Calculated properties

Calculations on substitutional Mo on the Ta site (MoTa) in ditantalum carbide (space group P3̄m1) with optB86b-vdW on r²SCAN geometries (remark: not checked against measurements) yield a solution energy (against bulk Mo and bulk Ta) of 0.78 eV.